Task: estimate the SOGGA result for a vanadium-on-Cr substitution (4-fold site) in MgCr5Se8 (#119) (substitution level 1/10).
Answer: substitution energy -0.29 eV

Task: estimate the DFT-HSE06 result for Cd_{Al} in chalcopyrite LiAlTe2 (substitution level 1/16).
Answer: substitution energy 1.77 eV

Task: estimate the DFT-r2SCAN result for Cr_{Ti} in H-phase Ti2AlN (substitution level 1/16).
Answer: substitution energy 1.80 eV

Q: What does r2SCAN+D3(BJ)-ATM give for Ta_{Sn} in Sr2SnO4 (#64) (substitution level 1/4) (remark: doubtful: it includes the strain energy of another functional's geometry)?
A: The substitution energy is -2.46 eV.

Q: What does MACE-MPA-0 (machine-learned potential) give for Pt_{Ta} in 1T-TaS2 (#164) (substitution level 1/9) (remark: doubtful: it includes the strain energy of another functional's geometry)?
A: The substitution energy is 2.68 eV.

Q: What does DFT (LDA) give for Y substituting for In (4-fold site) in InTe (I4/mcm) (1 in 16)?
A: The substitution energy is -2.16 eV.

Task: estimate the optB88-vdW result for Hf_{Ca} in CaLa5 (#123) (substitution level 1/4) (remark: doubtful: it includes the strain energy of another functional's geometry).
Answer: substitution energy 0.99 eV

Q: What does DFT (LDA) give for Co substituting for Ni in NiAl7 (Fm-3m) (1 in 4)?
A: The substitution energy is 0.23 eV.

Q: What does DFT-r2SCAN give for P_{N} in Sr4CaB3N6 (#229) (substitution level 1/12)?
A: The substitution energy is 1.76 eV.

Task: estimate the r2SCAN+D3(BJ) result for As_{Se} (next to 1 Cu and 1 Nb) in KCu2NbSe4 (#6) (substitution level 1/16).
Answer: substitution energy 2.05 eV

Q: What does MACE-MPA-0 (machine-learned potential) give for S substituting for P (site 1 of 2) in In6P2As3Sb (P1) (1 in 4)?
A: The substitution energy is -0.27 eV.

Task: estimate the r2SCAN-L result for Nb_{Hf} in HfZr2Ru3 (#123) (substitution level 1/4) (remark: doubtful: it includes the strain energy of another functional's geometry).
Answer: substitution energy 1.26 eV

Task: estimate the DFT-r2SCAN result for Ti_{Nb} in Ta2NbWC3 (#160) (substitution level 1/4).
Answer: substitution energy -0.87 eV

Q: What does DFT-HSE06 give for Hf_{Y} in MgY2Ni9 (#12) (substitution level 1/6) (remark: doubtful)?
A: The substitution energy is -0.43 eV.

Q: What does optB88-vdW give for Cu_{Sc} in wolframite-type ScTaO4 (substitution level 1/4) (remark: doubtful: it includes the strain energy of another functional's geometry)?
A: The substitution energy is 9.68 eV.

Task: estimate the DFT-PBEsol result for Ni substituting for Ge in TaGe2 (P3212) (1 in 18).
Answer: substitution energy 0.19 eV